When zinc blende Ga0.75Sc0.25N doped with 16.7% Al on the cation sites (stress-free, one quasi-random Ga28Sc12Al8N48 cell) is calculated with r2SCAN+rVV10, the effective number of nearest neighbors of Ga is 4.0, the d_mean(Ga), bond length is 1.959 Å, the effective number of nearest neighbors of Sc is 4.0, the d_mean(Sc), bond length is 2.069 Å, the effective number of nearest neighbors of Al is 4.0 and the d_mean(Al), bond length is 1.903 Å.